At the HSE06 on r2SCAN+rVV10 geometries level, a free-standing (001) film of 6 cation layers cut from tetragonal (P42/nmc) HfO2 (indexed on a 3.6 × 3.6 × 5.2 Å cell, at -1.5% biaxial strain, bare) (remark: not checked against measurements) shows a surface energy (mean of both faces, relative to the equally strained crystal) of 1.3 J m-2, an energy relative to the unstrained bulk monoclinic (P21/c) phase of 517.1 meV per cation, a bulk energy change from the unstrained monoclinic (P21/c) phase to the parent crystal at the slab's strain of 184.8 meV per cation and an absolute value of the vacuum-level discontinuity across the film of 0.00 eV.